## c-Si, Ti substitutional (Ti_Si), charge -1, spin 1/2, about D2d symmetry, nucleus: Si with 4 Si at 2.34 to 2.36 Å, 5.98 Å from the atom with the most spin, mean of 8 alike
DD-PBE0 on HSE06 geometries results
remark: sensitive to the k-mesh; the isotropic part lacks core polarization
isotropic ²⁹Si hyperfine coupling a: 1.67 MHz
axial ²⁹Si hyperfine coupling b (A∥ = a + 2b): -0.29 MHz

## 4H-SiC, carbon–silicon divacancy (V_C–V_Si), 4H polytype, charge +1, spin 3/2, on the hexagonal site of C and the hexagonal site of Si, about C3v symmetry, nucleus: Si with 3 C at 1.86 to 1.87 Å, 3.27 Å from the atom with the most spin, mean of 3 alike
r2SCAN on HSE06 geometries results
remark: a state with opposed spins is lower; not HSE06's ground state; the isotropic part lacks core polarization
isotropic ²⁹Si hyperfine coupling a: -2.03 MHz
axial ²⁹Si hyperfine coupling b (A∥ = a + 2b): -0.44 MHz

## zinc blende Si0.5Ge0.5 (F-43m, no. 216), pair made of a substitutional P impurity at the Ge site and a Si monovacancy (P_Ge–V_Si), an ordered alloy, charge 0, spin 1/2, about Cs symmetry, nucleus: Si with 4 Ge at 2.40 Å, 6.08 Å from the atom with the most spin
HSE06 results
remark: the isotropic part lacks core polarization
isotropic ²⁹Si hyperfine coupling a: -11.8 MHz
axial ²⁹Si hyperfine coupling b (A∥ = a + 2b): -2.09 MHz

## β-Si3N4 (P63/m), C on N's site next to P on Si's site, charge +1, spin 1/2, on the N site with 3 Si at a mean 1.73 Å, about Cs symmetry, nucleus: Si with 4 N at 1.73 to 1.75 Å, 3.4 Å from the atom with the most spin, mean of 2 alike
r2SCAN on HSE06 geometries results
remark: the isotropic part lacks core polarization
isotropic ²⁹Si hyperfine coupling a: 2.58 MHz
axial ²⁹Si hyperfine coupling b (A∥ = a + 2b): -0.50 MHz

## alpha-quartz SiO2 (P3221, no. 154), substitutional As impurity at the Si site (As_Si), charge 0, spin 1/2, about C2 symmetry, nucleus: Si with 4 O at 1.60 to 1.62 Å, 4.55 Å from the atom with the most spin, mean of 2 alike
HSE06 results
remark: this charge is never the stable one; the isotropic part lacks core polarization
isotropic ²⁹Si hyperfine coupling a: 0.71 MHz
axial ²⁹Si hyperfine coupling b (A∥ = a + 2b): -0.20 MHz

## sinoite (Si2N2O), substitutional Fe impurity at the Si site (Fe_Si), charge 0, spin 2, about C1 symmetry, nucleus: Si with 1 O at 1.62 Å and 3 N at 1.72 to 1.73 Å, 3.14 Å from the atom with the most spin
r2SCAN on HSE06 geometries results
remark: the isotropic part lacks core polarization
isotropic ²⁹Si hyperfine coupling a: -4.04 MHz
axial ²⁹Si hyperfine coupling b (A∥ = a + 2b): -0.65 MHz